Computed values

We ran rev-vdW-DF2 on orthorhombic Nb$_3$Sc$_2$Ge$_3$ (Amm2) and found that its electronic density of states near the Fermi level (within about 0.4 eV) is 0.545 states/eV per atom. We ran HSE06 on neutral antisite silver on the gold sublattice (Ag$_{\mathrm{Au}}$) in trigonal In$_2$AgAuNi (P3m1) (30-atom host supercell) and found that its electronic density of states near the Fermi level (within about 0.4 eV) is 0.377 states/eV per atom. We ran HSE06 on tetragonal CuPd$_4$ (I4/mmm) and found that its electronic density of states near the Fermi level (within about 0.4 eV) is 0.863 states/eV per atom. When trigonal Pd$_2$ZrP$_2$ (P$\bar{3}$m1) is calculated with r2SCAN, the electronic density of states near the Fermi level (within about 0.4 eV) is 0.540 states/eV per atom. When a neutral missing oxygen atom (v$_{\mathrm{O}}$) (site 1 of 2) in monoclinic Zr$_8$NO$_3$ (C2/m) (36-atom host supercell) is calculated with LDA, the electronic density of states near the Fermi level (within about 0.4 eV) is 0.595 states/eV per atom. When Mg substituting for Ag in AuAg2Sn (P4/mmm) (1 in 16) is calculated with HSE06, the electronic density of states near the Fermi level (within about 0.4 eV) is 0.248 states/eV per atom. We ran PBEsol on a copper dopant on a platinum site (Cu$_{\mathrm{Pt}}$) in skutterudite Pt$_4$BaGe$_{12}$ (substitution level 1/8) and found that its electronic density of states near the Fermi level (within about 0.4 eV) is 0.464 states/eV per atom. We ran PBEsol on trigonal Ag$_7$AuCu (P312) and found that its electronic density of states near the Fermi level (within about 0.4 eV) is 0.251 states/eV per atom, its G$_H$ is 33.32 GPa, its Hill-averaged Young's modulus is 92.05 GPa, its max. Γ phonon freq. (computed cell) is 169.7 cm⁻¹, its energy relative to the composition-weighted average of Au$_2$Ag$_7$ and Cu$_2$Ag$_7$ in their P$\bar{3}$1m forms is -6.811 meV atom⁻¹ and its Poisson's ratio (Voigt–Reuss–Hill average) is 0.381. We ran HSE06 on Y4BSe2S (Cmmm) and found that its electronic density of states near the Fermi level (within about 0.4 eV) is 0.223 states/eV per atom, its G$_H$ is 56.06 GPa, its Hill-averaged Young's modulus is 137.1 GPa, its energy relative to the composition-weighted average of Y$_4$BSe$_3$ and Y$_4$BS$_3$ in their Cmmm forms is 45.99 meV atom⁻¹, its Poisson's ratio (Voigt–Reuss–Hill average) is 0.223 and its polycrystalline longitudinal sound velocity is 5.506 km s⁻¹. We ran r2SCAN on a neutral iridium self-interstitial (Ir$_{\mathrm{i}}$) in triclinic Ir$_3$Sc$_5$ (P$\bar{1}$) (32-atom host supercell) and found that its electronic density of states near the Fermi level (within about 0.4 eV) is 0.588 states/eV per atom. When CaCu3Ir4O12 (Im-3) is calculated with optB86b-vdW (remark: doubtful: the average over energy may be far from the value at the Fermi level itself, and can even change the other way), the electronic density of states near the Fermi level (within about 0.4 eV) is 0.702 states/eV per atom. We ran PBEsol on a neutral missing nickel atom (v$_{\mathrm{Ni}}$) (12-fold site) in rhombohedral Al$_5$CuNi$_2$ (R3m) (32-atom host supercell) and found that its electronic density of states near the Fermi level (within about 0.4 eV) is 0.417 states/eV per atom. We ran r2SCAN on an arsenic dopant on a germanium site (As$_{\mathrm{Ge}}$) in monoclinic PtLaGeSi (P2$_1$/m) (substitution level 1/8) and found that its electronic density of states near the Fermi level (within about 0.4 eV) is 0.322 states/eV per atom. We ran vdW-DF-cx on hexagonal Al$_2$Ni$_3$Sr (P6/mmm) and found that its electronic density of states near the Fermi level (within about 0.4 eV) is 0.459 states/eV per atom. When Bi substituting for Se in MgAgSe2O6 (C2/m) (1 in 6) is calculated with PBEsol (remark: doubtful: the average over energy may be far from the value at the Fermi level itself, and can even change the other way), the electronic density of states near the Fermi level (within about 0.4 eV) is 0.274 states/eV per atom. When tetragonal In$_4$AgNi (P4/mmm) is calculated with LDA, the electronic density of states near the Fermi level (within about 0.4 eV) is 0.419 states/eV per atom. When monoclinic FeMn$_3$B$_4$ (Pm) is calculated with r2SCAN, the electronic density of states near the Fermi level (within about 0.4 eV) is 0.348 states/eV per atom, the spin polarization near the Fermi level is -2.99 %, the G$_H$ is 190.3 GPa, the Hill-averaged Young's modulus is 450.8 GPa, the largest local magnetic moment (spin contribution) is 2.347 μ_B and the Poisson's ratio (Voigt–Reuss–Hill average) is 0.184. We ran r2SCAN+D3(BJ) on a sulfur dopant on an oxygen site (S$_{\mathrm{O}}$) in tetragonal Bi$_2$YbO$_4$I (P4/mmm) (substitution level 1/16) and found that its electronic density of states near the Fermi level (within about 0.4 eV) is 1.374 states/eV per atom. We ran PBEsol on NiCd3 (Pm-3m) and found that its electronic density of states near the Fermi level (within about 0.4 eV) is 0.449 states/eV per atom. When tetragonal Ga$_6$AgSr (P4/mmm) is calculated with rMS-RPBEl, the electronic density of states near the Fermi level (within about 0.4 eV) is 0.275 states/eV per atom. When a neutral Ga interstitial in SrAuZn2Ga (I4mm) (25-atom cell) is calculated with HSE06, the electronic density of states near the Fermi level (within about 0.4 eV) is 0.310 states/eV per atom. When neutral hydrogen at an interstitial site (H$_{\mathrm{i}}$) in hexagonal Sn$_3$Y$_{10}$As$_3$ (P$\bar{6}$2m) (32-atom host supercell) is calculated with r2SCAN, the electronic density of states near the Fermi level (within about 0.4 eV) is 0.639 states/eV per atom. We ran HISS on a strontium dopant on a lanthanum site (Sr$_{\mathrm{La}}$) in hexagonal Bi$_5$HfLa$_3$ (P6$_3$/mcm) (substitution level 1/12) and found that its electronic density of states near the Fermi level (within about 0.4 eV) is 0.265 states/eV per atom. When hexagonal Ti$_2$PSb (P6$_3$/mmc) is calculated with LDA, the electronic density of states near the Fermi level (within about 0.4 eV) is 0.484 states/eV per atom.